VZr₂C₃ (P3̄m1) by HSE06 -> mean density of states in a window of roughly ±0.2 eV centred on E_F 0.286 states/eV per atom, G_Hill 192.9 GPa, isotropic Young's modulus in the Voigt–Reuss–Hill (VRH) scheme 465.4 GPa, second-order elastic constant C11 509.9 GPa, second-order elastic constant C12 138.1 GPa, second-order elastic constant C13 138.8 GPa
CdMg₂P₂ (P3m1) by WC -> average electron effective mass 0.24 m0